Crystal & Symmetry & Case & Method & Remark & Ionization potential [eV] \\
\hline
monoclinic BiGaSe$_3$ & P2$_1$/m, No. 11 & (110)-oriented surface, film thickness 13.9 Å & PBEsol & - & 5.76 \\
tetragonal PbSe$_2$Sn & P4/nmm, No. 129 & (100)-oriented surface, film thickness 8.5 Å & LDA & - & 4.64 \\
monoclinic F$_8$Zn$_2$Zr & C2/m, No. 12 & (110)-oriented surface, film thickness 11.2 Å & LDA & - & 8.97 \\
Sb2Te3 & - & sheet & PBEsol & - & 4.96 \\
orthorhombic Cl$_4$Cu$_2$KLi & I222, No. 23 & (001)-oriented surface, film thickness 4.0 Å & mBEEF & doubtful: the result may owe much to the strain of another method's geometry & 5.65 \\
monoclinic Ga$_2$GeMgO$_6$ & C2/c, No. 15 & (110)-oriented surface, film thickness 12.9 Å & r²SCAN & - & 7.66 \\
In2Ga2AsSb3 & P3m1 & (11-20) surface, 4.4 Å film & HSE06 & - & 5.55 \\
RhTeBr & - & sheet & mTASK & - & 5.40 \\
rhombohedral Ge$_2$MgO$_6$Sn & R3, No. 146 & two-dimensional structure, thickness of 2 layers & PBEsol & doubtful & 5.86 \\
SeTe$_3$W$_2$ & - & two-dimensional structure & LDA & doubtful & 4.78 \\
monoclinic S$_4$SnZr & P2$_1$/m, No. 11 & two-dimensional structure, thickness of 2 layers & TASK & - & 7.10 \\
monoclinic AgCaLaSe$_3$ & P2$_1$/m, No. 11 & (010)-oriented surface, film thickness 8.3 Å & N12-SX & - & 6.16 \\
elemental silicon-I & - & (311)-oriented surface, 9.8 Å layer with hydrogen surface passivation & r²SCAN & - & 5.14 \\
Al$_2$BiSb & - & (110)-cut slab, approx. thickness 9 Å, P instead of the outermost Bi & HSE06 & - & 5.21 \\
YAlCO & P63mc & (11-20) surface, 6.9 Å film & PBEsol & - & 3.58 \\
monoclinic indium sesquitelluride & C2/m, No. 12 & two-dimensional structure, layer number N = 1 & optPBE-vdW & - & 5.00 \\
orthorhombic AlAsGaSb & Pmc2$_1$, No. 26 & (010)-oriented surface, film thickness 21.6 Å & r²SCAN & - & 4.82 \\
monoclinic Mo$_2$S$_3$Se & Pm, No. 6 & two-dimensional structure, thickness of 3 layers & rev-vdW-DF2 & doubtful & 5.87 \\
Mg2CdZn2Se5 & Imm2 & (100) surface, 8.2 Å film & LDA & - & 6.13 \\
trigonal CaCl$_6$CsSb & P312, No. 149 & (11$\bar{2}$0)-oriented surface, film thickness 3.5 Å & PBEsol+D3(BJ) & - & 6.48 \\
monoclinic BaIS & C2/m, No. 12 & (010)-oriented surface, film thickness 6.4 Å & WC & - & 4.53 \\
monoclinic GeO$_4$Ti & C2/m, No. 12 & (110)-oriented surface, film thickness 7.0 Å & r²SCAN & - & 7.91 \\
monoclinic S$_6$Sn$_5$ & C2/m, No. 12 & (110)-oriented surface, film thickness 11.8 Å & HISS & doubtful: the cells may differ in a second way, such as a distortion that only some of them made, so their differences needn't come from the stated change & 5.74 \\
Be3ZnO4 & I-42m & (100) surface, 6.0 Å film & r2SCAN+D3(BJ)-ATM & - & 6.82 \\
triclinic BaSiTe$_3$ & P$\bar{1}$, No. 2 & (100)-oriented surface, film thickness 5.6 Å & PBEsol+D3(BJ) & - & 4.94 \\
Ge2HfTiO6 & R3m & (11-20) surface, 11.2 Å film & TM & - & 4.38 \\
monoclinic S$_5$Se$_5$Sn$_3$Zr$_2$ & Cm, No. 8 & two-dimensional structure, layer number N = 1 & HSE06+D3(BJ) & - & 6.61 \\
rhombohedral AsGa$_5$NP$_3$ & R3m, No. 160 & (11$\bar{2}$0)-oriented surface, film thickness 3.8 Å & LDA & - & 5.83 \\
monoclinic GeSi$_2$Sn$_3$ & Cm, No. 8 & (010)-oriented surface, 4.2 Å layer with hydrogen surface passivation & r²SCAN & - & 5.06 \\
trigonal BeCl$_6$SbTl & P3, No. 143 & two-dimensional structure, thickness of 2 layers & HSE06 & doubtful & 5.06 \\
orthorhombic Al$_5$AsSb$_4$ & Imm2, No. 44 & (100)-oriented surface, film thickness 4.3 Å & HSE06 & - & 5.69 \\
tetragonal Cs$_4$O$_4$Rh & I4/m, No. 87 & (100)-oriented surface, film thickness 12.9 Å & HSE06 & not the ground state & 2.82 \\